First-principles data

Within PBEsol ΔSCF on r2SCAN+rVV10 geometries, a surface Hf atom (bonded to 6 O, and to O of the adsorbate; 1.5 Å below the adsorbate-free surface's top heavy atom) beside the adsorbed product of the step O-H* + O-MoO2Cl* → (O)2MoO2* + HCl (earlier: MoO2Cl2 binds at O-H and loses Cl as HCl) on OH-terminated m-HfO2(-111) (terminal OH: 2.3 nm⁻², bridging OH: 2.3 nm⁻²) (adsorption density 0.76 nm⁻²) (remark: its lab check passed, but had no case like this; the product may have lower forms; less sure for a transition metal in a compound) is found to have a core-level Hf 4f7/2 binding-energy shift (relative to the substrate's own line) of 0.08 eV.